Computed values

Compound & Symmetry & Theory & Remark & Result \\
\hline
Sn3Ge3S2Te4 & Cm & DFT (r2SCAN) & - & hole mass (harmonic mean over directions) 0.252 m_e; shear modulus (Hill average) 18.35 GPa; Young's modulus (Hill average) 45.38 GPa; Poisson's ratio (Hill average) 0.237; longitudinal speed of sound in a polycrystal 3.092 km/s; transverse speed of sound in a polycrystal 1.816 km/s \\
HgCd$_2$S$_2$Se & No. 119 & DFT-PBEsol & doubtful: the gap is so narrow that the bands may be inverted & hole mass (harmonic mean over directions) 0.094 m_e \\
Ca4MgTe3S2 & Imm2 & DFT-PBEsol & - & hole mass (harmonic mean over directions) 0.528 m_e; highest zone-centre vibration of the computed cell 286.5 cm⁻¹ \\
Mg$_2$Cd$_4$S$_3$Se$_3$ & No. 156 & DFT-PBEsol & - & hole mass (harmonic mean over directions) 0.402 m_e; shear modulus (Hill average) 15.83 GPa; Young's modulus (Hill average) 43.30 GPa; elastic constant C11 77.23 GPa; elastic constant C12 46.41 GPa \\